| Crystal | Space group | Functional | max. principal optical refractive index extrapolated to zero photon energy | E0 (Wemple-DiDomenico model) [eV] |
|---|---|---|---|---|
| SrSnTeO₆ | P312, trigonal | r2SCAN with the gap of HSE06, with independent particles | 1.80 | 10.7 |
| alpha-quartz GeO2 | P3221 | r2SCAN with the gap of HSE06, with independent particles | 1.66 | 11.5 |
| SrGa₂As₂ | P2/m, monoclinic | r2SCAN+rVV10 with the gap of HSE06, with independent particles | 3.40 | 3.1 |
| Cd₃ZnTe₄ | I4̄2m, tetragonal | r2SCAN+rVV10 with the gap of HSE06, with independent particles | 2.70 | 4.4 |